DFT results

With PBE+D3(BJ), we obtain for cuprous tetrachloroaluminate (P2/m) (-1.2% [100] uniaxial strain) a distance from Cu to its farthest first-shell neighbor of 2.617 Å and a mean transverse strain ε_trans of 0.064 %.
Calculations on ordered PdSe0.75S1.25 (R3) ((0001) biaxial strain, ε = +1.6%) with PET-OMAD-S (machine-learned potential) yield an atomic volume of 18.0 Å³ per atom.
With PBEsol, we obtain for ordered In0.4Ga0.6As (R3m) ((0001) biaxial strain, ε = -0.75%) an atomic volume of 24.6 Å³ per atom.
With PET-OMAD-S (machine-learned potential), we obtain for ordered Ga0.6In0.4P (R3m) an atomic volume of 22.2 Å³ per atom.
With PBE, we obtain for ordered Hf0.5Ti0.5O2 (Pmmn) (under 20 GPa) a computed band gap Eg of 2.31 eV. In experiments on Hf0.5Ti0.5O2 (orthorhombic, Pbcn), the optical gap is 3.42 eV (nanostructure, nanocrystalline sputtered film, allowed indirect transition, optical transmission).
Calculations on Li8HfO6 (R-3) with HSE06@PBE yield a computed Eg^dir of 7.436 eV.
With PBE, we obtain for ordered Hf0.75Ti0.25N (Pm-3m) (+1% [111] uniaxial strain) a density of states N(E) averaged over approximately EF ± 0.2 eV of 0.398 states/eV per atom, a strain energy Es of 0.927 meV per atom and an axial stress under uniaxial loading (tensile positive) of 3.157 GPa.
With PBE, we obtain for Sr2TiPbO6 (Amm2) an atomic volume of 14.5 Å³ per atom.
Calculations on spinel Sc2ZnO4 with PBE yield an atomic volume of 12.2 Å³ per atom.
With PBEsol, we obtain for KLaZr2O6 (Amm2) (remark: without LO-TO splitting) a highest Γ-point phonon frequency of 749 cm-1.
Calculations on BaTeF6 (Fdd2) with HSE06@PBE yield a computed Eg^dir of 7.171 eV.
With LDA, we obtain for In2Hf2O7 (C2/m) a softest optical mode frequency at q = 0 (negative if unstable) of -33.14 cm-1.
Calculations on TiSi3O8 (Immm) with PBEsol yield an atomic volume of 8.5 Å³ per atom.
Calculations on Co6Ge4C (P63/mmc) with PBE yield an atomic volume of 12.5 Å³ per atom.
With r2SCAN, we obtain for SnGe4SeTe4 (Cm) ((010) biaxial strain, ε = +1%) an atomic volume of 28.6 Å³ per atom.
Calculations on YScInN3 (P3m1) with PET-OMAD-S (machine-learned potential) yield an atomic volume of 12.6 Å³ per atom.
Calculations on ordered Ga0.5Al0.5N (P3m1) ((0001) plane strained biaxially by +1%, remaining dimensions unchanged) with HSE06@PBE yield a computed Eg^dir of 3.965 eV.
Calculations on Ag3Li3Ga2 (P-6m2) (same cell size and shape as Ag3Cu3Ga2) with PBE yield a density of states N(E) averaged over approximately EF ± 0.2 eV of 0.336 states/eV per atom.
With r2SCAN, we obtain for B2 muriate of potash (same cell size and shape as TlCl) a mean distance to the closest neighbouring atom of 3.321 Å and an average nearest-neighbor distance at the 8-coordinate K site of 3.321 Å.
With GFN1-xTB (tight binding), we obtain for ordered Sn0.5Ge0.5 (R-3m) ((11-20) biaxial strain, ε = -4.5%) an atomic volume of 27.5 Å³ per atom.
With SevenNet-l3i5 (machine-learned potential), we obtain for La5ScO9 (P3m1) an atomic volume of 15.8 Å³ per atom.
With PBE+U, we obtain for SrCaNi2O4 (Pmmm) a largest local spin magnetic moment μ_spin of 1.750 Bohr magnetons.
Calculations on TeCrO6 (Pm) with PBE+D3(BJ) yield a formation energy from the elements of -1.06 eV atom⁻¹.
With PBE+U, we obtain for CsLaV2O7 (P4/mmm) an a-axis lattice constant of 3.772 Å and a c of 11.07 Å.